Computed values

## D022 Ni3Ta [I4/mmm], r2SCAN structure
HSE06 hybrid DFT results
product ρλ of resistivity and mean free path (constant mean free path, along a): 11.8 ×10⁻¹⁶ Ω m²
product ρλ of resistivity and mean free path (constant mean free path, along c): 18.4 ×10⁻¹⁶ Ω m²
product ρλ of resistivity and mean free path (constant mean free path, from the conductivity's mean over directions): 13.4 ×10⁻¹⁶ Ω m²

## Ni2La3B2N3 [I4/mmm], r2SCAN structure
r2SCAN meta-GGA results
product ρλ of resistivity and mean free path (constant mean free path, along a): 11.5 ×10⁻¹⁶ Ω m²
product ρλ of resistivity and mean free path (constant mean free path, along c): 35.5 ×10⁻¹⁶ Ω m²
product ρλ of resistivity and mean free path (constant mean free path, from the conductivity's mean over directions): 14.8 ×10⁻¹⁶ Ω m²

## trigonal barium disilicide, r2SCAN structure
r2SCAN with spin–orbit coupling results
product ρλ of resistivity and mean free path (constant mean free path, along a): 25.7 ×10⁻¹⁶ Ω m²
product ρλ of resistivity and mean free path (constant mean free path, along c): 34.6 ×10⁻¹⁶ Ω m²
product ρλ of resistivity and mean free path (constant mean free path, from the conductivity's mean over directions): 28.1 ×10⁻¹⁶ Ω m²

## Ti2AlC MAX phase [P63/mmc]
RPBE results
remark: not checked against measurements
product ρλ of resistivity and mean free path (constant mean free path, along a): 12.8 ×10⁻¹⁶ Ω m²
product ρλ of resistivity and mean free path (constant mean free path, along c): 56.3 ×10⁻¹⁶ Ω m²
product ρλ of resistivity and mean free path (constant mean free path, averaged over directions): 17.2 ×10⁻¹⁶ Ω m²

## hcp calcium
DFT (PBEsol) results
remark: not checked against measurements
product ρλ of resistivity and mean free path (constant mean free path, along a): 26.0 ×10⁻¹⁶ Ω m²
product ρλ of resistivity and mean free path (constant mean free path, along c): 15.5 ×10⁻¹⁶ Ω m²
product ρλ of resistivity and mean free path (constant mean free path, averaged over directions): 21.2 ×10⁻¹⁶ Ω m²

## Ba3Ir4Ge16 [I4/mmm], r2SCAN structure
LAK results
product ρλ of resistivity and mean free path (constant mean free path, along a): 21.9 ×10⁻¹⁶ Ω m²
product ρλ of resistivity and mean free path (constant mean free path, along c): 28.9 ×10⁻¹⁶ Ω m²
product ρλ of resistivity and mean free path (constant mean free path, from the conductivity's mean over directions): 23.8 ×10⁻¹⁶ Ω m²

## AlNiHf [P-62m], r2SCAN structure
r2SCAN with spin–orbit coupling results
product ρλ of resistivity and mean free path (constant mean free path, along a): 96.4 ×10⁻¹⁶ Ω m²
product ρλ of resistivity and mean free path (constant mean free path, along c): 8.83 ×10⁻¹⁶ Ω m²
product ρλ of resistivity and mean free path (constant mean free path, from the conductivity's mean over directions): 22.4 ×10⁻¹⁶ Ω m²

## Ir3ScB [Pm-3m], r2SCAN structure
r2SCAN meta-GGA results
product ρλ of resistivity and mean free path (constant mean free path): 14.1 ×10⁻¹⁶ Ω m²